Computed values

Calculations on a two-dimensional structure of Sb2Te3 (Pnma, no. 62) (1 layer thick) with PBE+D3(BJ) yield an electron affinity (EA) of 3.99 eV.

With PBE0@PBE, we obtain for a PbSnSTe(11-20) slab (R3m, no. 160) (t_film = 6.6 Å) an electron affinity (EA) of 3.61 eV.

Calculations on BaNCSCl (P2_1/m, no. 11) with rev-vdW-DF2 yield an enthalpy of formation of -1.26 eV per atom.

Calculations on Al substituting for Si in Ge3SiO8 (C2/m) (1 in 4) with PBEsol yield a theoretical maximum bandgap in the neighbourhood of the Fermi energy of 2.308 eV and a theoretical HOMO-LUMO gap of 0.000 eV.

With PBE, we obtain for SrCaHfZrO6 (I-4, no. 82) a volume of 13.7 Å³ per atom.

Calculations on a SrMg2CO(11-20) slab (P3m1, no. 156) (t_film = 3.7 Å) with PBEsol (remark: doubtful: the gap is so narrow that the bands may be crossed or inverted) yield a theoretical lowest direct bandgap of 0.203 eV.

With PET-OMat-S (machine-learned potential), we obtain for a sheet of SnGe3Se4 a mixing energy relative to isostructural GeSe and SnSe sheets of 6.589 meV/atom.

With PBEsol, we obtain for Au_Ni (next to 3 Al and 9 Ni) in intermetallic Ni3Al4 (R-3m, no. 166) (Au doping level: 16.7%) a lattice constant a of 2.785 angstrom, a unit-cell parameter c of 42.55 angstrom, an average distance from the dopant site to its 12 nearest neighbors of 2.747 angstrom and an atomic volume change ΔΩ/Ω_0 of 4.671 %.

With r²SCAN+rVV10, we obtain for V_O[0] (site 2 of 2) in Sr2CrO4Cl (Pbcm, no. 57) (32 atoms per supercell, pure elements as reference) (remark: doubtful: it includes the strain energy of another functional's geometry) a ΔE_f of 4.46 eV.

With PBEsol, we obtain for La_Y in FeB-type YNi (on 1 of 16 sublattice sites) a substitution energy E_sub of 0.35 eV.

Calculations on a two-dimensional structure of Bi2Te2S (R3m, no. 160) (2 monolayers) with PBE+D3(BJ) yield an energy of cleavage of 0.50 J m-2.

Calculations on intermetallic TiNbCo4 (F-43m, no. 216) with optB88-vdW yield a N(E) within ~0.4 eV of E_F of 1.468 states/eV per atom.

Calculations on the (010) surface plane of iridium telluride IrTe2 (C2/m, no. 12) (t_film = 4.0 Å) with MACE-MPA-0 (machine-learned potential) yield a surface formation energy of 0.58 J m-2.

Calculations on Si_Co[0] in CaF2-type CoSi2 (calculated in a cell of 24 atoms) with PBE yield a N(E) within ~0.4 eV of E_F of 0.246 states/eV per atom.

With r2SCAN, we obtain for the (10-10) surface plane of cadmium manganese telluride CdMn3Te4 (P-3m1, no. 164) (t_film = 11.0 Å) (remark: not the ground state) a work function Φ of 4.94 eV.

With LDA, we obtain for V_N[0] in Cu2NI (I-4m2, no. 119) (calculated in a cell of 36 atoms) a N(E) within ~0.4 eV of E_F of 0.641 states/eV per atom.

Calculations on the tantalum tungsten nitride Ta3WN4 (Imm2, no. 44) with MACE-MPA-0 (machine-learned potential) yield a Hill shear modulus of 126.1 GPa, a Young's modulus E in the Hill approximation of 338.2 GPa, a Hill-averaged Poisson ratio of 0.341, a longitudinal wave speed c_L in a polycrystal of 5.845 km s⁻¹, a polycrystalline shear wave velocity of 2.869 km s⁻¹ and a Debye temperature from elastic constants of 436.6 K.

With HSE06, we obtain for P_Se in SnSSe (P-3m1, no. 164) (-0.8% biaxial strain in the (0001) plane (indexed on the ordered cell), 1 in 8) a theoretical HOMO-LUMO gap of 0.000 eV.

Calculations on Te_Se[0] (site 2 of 2) in Zn3SeTe2 (P3m1, no. 156) (calculated in a cell of 36 atoms) with r2SCAN yield an average outward displacement of the defect's nearest neighbors of 0.133 angstrom and a maximum displacement of a host atom from its unrelaxed position of 0.158 angstrom.

Calculations on a two-dimensional structure of Pt2SSeTe2 (P3m1, no. 156) (3 monolayers) with PBEsol (remark: doubtful) yield a work function Φ of 5.02 eV.

With PBEsol, we obtain for hcp La (P6_3/mmc, no. 194) a N(E) within ~0.4 eV of E_F of 1.752 states/eV per atom and a maximum phonon frequency at Γ (simulation cell) of 79.57 cm^-1.

Calculations on a two-dimensional structure of ordered PtS0.5Te0.5 (R3m, no. 160) (4 monolayers) with LDA yield an energy of cleavage of 0.67 J m-2.

With HSE03, we obtain for a wurtzite BN(11-20) slab (t_film = 6.4 Å) an electron affinity (EA) of 2.44 eV. In experiments on BN (cubic, F-43m), the electron affinity is -0.3 eV.

With PBE, we obtain for a Fe2TeO6(001) slab (P4_2/mnm, no. 136) (t_film = 9.0 Å) (remark: not the ground state) an electron affinity (EA) of 5.45 eV.

Calculations on In_Mo (site 1 of 2) in δ-MoN (P6_3mc, no. 186) (on 1 of 16 sublattice sites) with LDA yield a substitution energy E_sub of 4.06 eV.

With PBEsol, we obtain for an ordered Si0.5Ge0.5(010) slab (Ama2, no. 40) (slab thickness 5.5 Å, H-passivated) an electron affinity (EA) of 3.36 eV.

With rev-vdW-DF2, we obtain for S_N in hafnium nitride HfN (P6_3/mmc, no. 194) (doped at 1 in 18, biaxially strained by -3% in the (0001) plane) (remark: doubtful: it includes the strain energy of another functional's geometry) a substitution energy E_sub of 3.47 eV.

Calculations on a two-dimensional structure of tin oxide SnO (Pnma, no. 62) (4 monolayers) with HSE06 yield an ionization potential of 5.45 eV. When SnO (P4/nmm) is measured, the ionisation energy is 4.65 eV (film, p-type, measured in air, photoelectron spectroscopy in air).

Calculations on intermetallic Li2AgSn (Fm-3m, no. 225) with LDA yield a N(E) within ~0.4 eV of E_F of 0.308 states/eV per atom.

With MACE-MPA-0 (machine-learned potential), we obtain for WMo3N4 (P-3m1) a B_0 of 439 GPa.

Calculations on V_As[0] (next to 3 Al and 1 In) in Al3InPAs3 (Amm2, no. 38) (calculated in a cell of 32 atoms) with HSEsol yield a theoretical maximum bandgap in the neighbourhood of the Fermi energy of 1.042 eV and a theoretical HOMO-LUMO gap of 0.000 eV.

With MACE-MPA-0 (machine-learned potential), we obtain for HfGe2TiO8 (C222) a volume of 12.0 Å³ per atom.